First-principles data

RbTmMgTe3 (Cmcm, orthorhombic) by r²SCAN+rVV10 -> m_h* (∥ a) 0.26 m_e, hole effective mass along c 1.1 m_e, m_h* along b 2.4 m_e
holmium thiophosphate (I41/acd, tetragonal) by DFT-r2SCAN -> basal-plane hole effective mass 2.1 m_e, hole effective mass along c 0.98 m_e
Ag3AlS3 (P21/c, monoclinic) by DFT-r2SCAN -> effective mass of holes at 20° to the a-axis 0.41 m_e, m_h* along b 1.1 m_e, effective mass of holes at 20° to the ab-plane normal 1.7 m_e
Ba2GeBi2 (P21/c, monoclinic) by r²SCAN+rVV10 -> m_h* along b 0.28 m_e, m_h* at 5° from [101] 0.43 m_e, m_h* at 13° from [10−1] 0.98 m_e
scandium(III) sulfide (R-3, rhombohedral) by DFT-r2SCAN -> basal-plane hole effective mass 0.50 m_e, hole effective mass along c 2.4 m_e
SrAg2SnSe2S2 (C2) by r²SCAN+rVV10 -> effective hole mass along a direction tilted 6° from the c axis 0.29 m_e, m_h* along b 0.32 m_e, hole effective mass at 6 degrees from the direction perpendicular to the bc plane 0.96 m_e
Sr3Lu(BO3)3 (R-3, rhombohedral) by DFT-r2SCAN -> basal-plane hole effective mass 10 m_e, hole effective mass along c 6.2 m_e
Sr4N2BrCl (R-3m, rhombohedral) by DFT-r2SCAN -> basal-plane hole effective mass 10 m_e, hole effective mass along c 48 m_e
SrLaMnFeO6 (Cm) by r²SCAN+U -> m_h* along b 0.61 m_e, effective hole mass along a direction tilted 3° from the c axis 0.63 m_e, hole effective mass at 3 degrees from the direction perpendicular to the bc plane 1.4 m_e
CsBiGeI6 (P312) by r²SCAN+rVV10 -> basal-plane hole effective mass 20 m_e, hole effective mass along c 15 m_e
Bi6ZrO8(PO4)2 (C2, monoclinic) by DFT-r2SCAN -> effective mass of holes at 11° to the ab-plane normal 1.7 m_e, effective mass of holes at 11° to the a-axis 4.7 m_e, m_h* along b 8.6 m_e
AuIn3O6 (P-1, triclinic) by DFT-r2SCAN -> hole mass 10° off the (010) normal 0.78 m_e, m_h* at 9° from [10−1] 2.6 m_e, effective mass of holes at 21° to the a-axis 5.0 m_e
KMoO2(PO4) (Fddd, orthorhombic) by DFT-r2SCAN -> hole effective mass along c 5.6 m_e, m_h* (∥ a) 7.8 m_e, m_h* along b 10 m_e
In2VBr4 (Pbam, orthorhombic) by r²SCAN+U+rVV10 -> m_h* along b 0.59 m_e, hole effective mass along c 0.77 m_e, m_h* (∥ a) 0.98 m_e
RbKSiS3 (C2/m, monoclinic) by r²SCAN+rVV10 -> m_h* at 16° from [101] 3.9 m_e, m_h* along b 4.0 m_e, m_h* at 6° from [10−1] 6.1 m_e
Na2SnGeO5 (P4/nmm, tetragonal) by DFT-r2SCAN -> basal-plane hole effective mass 23 m_e, hole effective mass along c 14 m_e
CoSb2O3Cl2 (P-1) by r²SCAN+U+rVV10 -> m_h* at 23° from [10−1] 1.1 m_e, m_h* at 10° from [1−11] 3.3 m_e, m_h* at 24° from [011] 6.2 m_e
barium zinc fluoride (Cmc21, orthorhombic) by DFT-r2SCAN -> m_h* (∥ a) 3.3 m_e, hole effective mass along c 3.5 m_e, m_h* along b 18 m_e
Fr2GeP2 (Ibam, orthorhombic) by r²SCAN+rVV10 -> hole effective mass along c 0.67 m_e, m_h* along b 1.6 m_e, m_h* (∥ a) 1.6 m_e
TlCrAsO6 (C2, monoclinic) by DFT-r2SCAN -> m_h* at 19° from [10−1] 1.3 m_e, m_h* at 22° from [101] 3.6 m_e, m_h* along b 3.9 m_e
NH4CuPO4·H2O (Pmn21) by r²SCAN+rVV10 -> m_h* (∥ a) 0.77 m_e, hole effective mass along c 5.4 m_e
K3Y3USe8 (R-3m) by r²SCAN+rVV10 -> basal-plane hole effective mass 8.8 m_e
Sm2DyYN4 (P2/m, monoclinic) by DFT-r2SCAN -> m_h* along b 0.47 m_e, hole effective mass at 2 degrees from the direction perpendicular to the bc plane 0.50 m_e, effective hole mass along a direction tilted 2° from the c axis 0.51 m_e
Cs3ZnBr5 (I4/mcm, tetragonal) by r²SCAN+rVV10 -> basal-plane hole effective mass 3.8 m_e, hole effective mass along c 8.1 m_e